DFT results

formula & symmetry & functional & direct absorption at 589 nm [per μm] & efficiency of an ideal solar cell 0.5 μm thick by direct absorption [%] \\
\hline
NbPtGa & F-43m & r²SCAN shifted to the HSE06 gap & 28 & 31.9 \\
antifluorite sodium polonide & - & r²SCAN+rVV10 shifted to the HSE06 gap & 2.8 & 22.1 \\
cubic K₄CaU₃S₁₂ & Im3̄m & r²SCAN+rVV10 shifted to the HSE06 gap & 34 & 32.0 \\
cubic La₂Mn₂O₇ & Fd3̄m & r²SCAN+U shifted to the HSE06 gap & 0.78 & 18.8 \\
Fe2VAl & Fm-3m & r²SCAN shifted to the HSE06 gap & 17 & 18.6 \\
rhombohedral ZnNiFe₄O₈ & R3m & r²SCAN+U shifted to the HSE06 gap & 0.00 & 4.2 \\
cubic magnesium arsenide & Ia3̄ & r²SCAN shifted to the HSE06 gap & 0.00 & 12.1 \\
Cs4PbU3S12 & Im-3m & r²SCAN shifted to the HSE06 gap+SOC & 25 & 30.8 \\
Cs2HgPo & Fm-3m & r²SCAN+rVV10 shifted to the HSE06 gap & 0.00 & 11.6 \\
cubic MgTaIrZn & F4̄3m & r²SCAN shifted to the HSE06 gap & 98 & 2.8 \\
tetragonal Sr₄Ti₃VO₁₂ & I4/mmm & r²SCAN+U shifted to the HSE06 gap & 0.00 & 5.3 \\
cubic cesium silver bismuth iodide & - & r²SCAN shifted to the HSE06 gap+SOC & 22 & 13.5 \\